{"compound": "RuSi", "space_group": "Pm-3m", "system": "unsupported (100) film with a thickness of 1.02 nm, made, 7 atomic layers, both faces Si-terminated, 300 K, current along [011]", "method": "RPBE on rescaled r2SCAN geometries", "remark": "not checked against measurements; functionals differ widely on its moments", "ballistic conductance per width G/W at -0.2 eV relative to the Fermi level [G₀/nm]": 9.12, "ballistic conductance per width G/W at -0.1 eV relative to the Fermi level [G₀/nm]": 10.3, "ballistic conductance per width G/W at +0.1 eV relative to the Fermi level [G₀/nm]": 10.8, "ballistic conductance per width G/W at +0.2 eV relative to the Fermi level [G₀/nm]": 10.1}
{"compound": "near-interface Ge dangling bond with three Ge back-bonds at GeO2/Ge(001)", "system": "1.5 Å into the Ge from interface 2, total charge +1, reaction: Ge-H + H on an anion → bare Ge + H2", "method": "HSE06", "remark": "one path at one site in one model; the end is hardly a minimum; not checked against measurements", "backward barrier [eV]": 0.05}
{"compound": "neutral Ar atom interacting with a neutral Ta atom in vacuum", "system": "lowest electronic state found, positive if the Ta end is positive", "method": "scalar-relativistic r2SCAN", "dipole moment μ at an interatomic distance of 1.3 Å [D]": -0.02, "dipole moment μ at an interatomic distance of 1.4 Å [D]": -0.23, "dipole moment μ at an interatomic distance of 1.5 Å [D]": -0.58, "dipole moment μ at an interatomic distance of 1.6 Å [D]": -0.99, "dipole moment μ at an interatomic distance of 1.8 Å [D]": -1.72, "dipole moment μ at an interatomic distance of 2 Å [D]": -2.22}
{"compound": "gas-phase reaction Hf(CH3O)3Cp + cyclo[CH2SiH2CH2SiH2] → Hf(CH2SiH2CH2SiH2(cyclo[CHCHCHCHCH]))(CH3O)3", "system": "second reactant: a molecular model of a carbosilane ring of two Si; surface modeled: a low-k organosilicate", "method": "ωB97M-V//ωB97X-D3(BJ)", "remark": "not checked against measurements", "Δ_rH(298 K) [kJ/mol]": 33.2, "reaction Gibbs free energy (T = 100 °C, p = 1 bar) [kJ/mol]": 98.9, "reaction Gibbs free energy (T = 200 °C, p = 1 bar) [kJ/mol]": 117.2, "reaction Gibbs free energy (T = 300 °C, p = 1 bar) [kJ/mol]": 135.6, "reaction Gibbs free energy (T = 400 °C, p = 1 bar) [kJ/mol]": 153.8}
{"compound": "amorphous Si3N4 with 4.3 NH2 and 4.3 NH per nm²", "system": "RuO4 adsorbed on a full inhibitor layer of 2,2,6,6-tetramethyl-3,5-heptanedione (enol) (bound by Hthd + NH2* → C11H19O2* + NH3; 1.7 per nm²), 1.16 nm² cell", "method": "transition-state theory on rev-vdW-DF2//r2SCAN+rVV10", "remark": "not checked against measurements; its electronic state is in doubt; one patch of a glass that a learned potential made; the slab has a lower form; with estimated vibrations", "Arrhenius activation energy of molecular desorption at 250 °C [eV]": 0.38, "log10 k_des (k_des in s⁻¹) for desorption of the intact molecule at 150 °C": 10.8, "log10 k_des (k_des in s⁻¹) for desorption of the intact molecule at 250 °C": 11.7, "log10 k_des (k_des in s⁻¹) for desorption of the intact molecule at 350 °C": 12.3}
{"compound": "amorphous In-Ga-Zn oxide (In:Ga:Zn = 1:4:1)", "system": "O atom (bonded to 3 Ga; to 3 Ga and 1 Zn without the defect; 2.89 Å from the defect) at an O vacancy holding one H (charge +1; as H on metal; the missing O was bonded to 1 In and 2 Ga; nearest metals Zn at 2.0 Å, In at 2.3 Å, Ga at 2.7 Å, Ga at 3.1 Å and Ga at 3.4 Å)", "method": "LAK on r2SCAN geometries", "remark": "such values missed their lab check; a learned potential made the glass; includes a lasting rearrangement of the glass", "electric quadrupole coupling constant C_Q of the O-17 nucleus [MHz]": 4.83}
{"compound": "non-polar orthorhombic (Pbcn) HfO2 with Y on 6.25% of the cation sites, compensating vacancies on 1.56% of the O sites and uncompensated vacancies on 1.56% of the O sites", "system": "stress-free, one quasi-random Hf30Y2O62 cell", "method": "r2SCAN+rVV10", "remark": "an electronic state is unsure", "average QTAIM atomic charge of Y [e]": 2.24, "average QTAIM atomic charge of Hf [e]": 2.69, "average QTAIM atomic charge of O [e]": -1.37}
{"compound": "SiHCl3 adsorbed on W(110)", "method": "r2SCAN+rVV10//rev-vdW-DF2", "remark": "the same calculation in rev-vdW-DF2 missed its lab check; some starts fell apart, so it may be short-lived", "adsorption energy (negative values indicate binding) [eV]": -0.72, "formation energy referenced to gas-phase HCl, SiH4 and H2 [eV]": -3.26}
{"compound": "WS2 (3 ML, layer sequence AbA BcB AbA)", "system": "sites lettered from the bottom, anions in capitals, doped by two symmetric gates, carriers at 300 K, atoms held fixed", "method": "rev-vdW-DF2 with spin-orbit coupling", "remark": "not checked against measurements; rough if the carriers fill a light pocket", "E_F − E_V at p = 3×10¹³ cm⁻² [meV]": -92, "E_F − E_V at p = 1×10¹³ cm⁻² [meV]": -20, "E_F − E_V at p = 0.3×10¹³ cm⁻² [meV]": 23, "Fermi level position with respect to the CBM for 0.3×10¹³ electrons/cm² [meV]": -51, "Fermi level position with respect to the CBM for 1×10¹³ electrons/cm² [meV]": -16, "Fermi level position with respect to the CBM for 3×10¹³ electrons/cm² [meV]": 27}
{"compound": "the gas-phase dissociation GeCl(OEt)⁻ → Ge(OEt) + Cl⁻", "method": "ωB97M-V//ωB97X-D3(BJ)", "remark": "not checked against measurements", "ΔE of dissociation at 0 K [eV]": 1.51}
{"compound": "monoclinic (P21/c) Hf0.5Zr0.5O2 with Ge on 9.38% of the cation sites", "system": "stress-free, one quasi-random Zr15Hf14Ge3O64 cell", "method": "LDA", "remark": "not checked against measurements", "shortest lattice parameter of the pseudocubic cell [Å]": 5.047, "intermediate edge length of the pseudocubic cell [Å]": 5.087, "length of the longest pseudocubic cell edge [Å]": 5.280}
{"compound": "amorphous indium gallium zinc oxide with an atomic ratio of In:Ga:Zn = 1:1:4", "system": "O atom (bonded to 1 Ga and 3 Zn; to 1 Ga and 2 Zn without the defect; 3.07 Å from the defect) at an O vacancy (charge 0; the missing O was bonded to 1 In, 1 Ga and 1 Zn; nearest metals Ga at 1.4 Å, Zn at 1.5 Å, In at 2.8 Å, Ga at 3.3 Å and Zn at 3.5 Å)", "method": "HSE06 on r2SCAN geometries", "remark": "such values missed their lab check; a learned potential made the glass", "electric quadrupole coupling constant C_Q of the O-17 nucleus [MHz]": 2.28}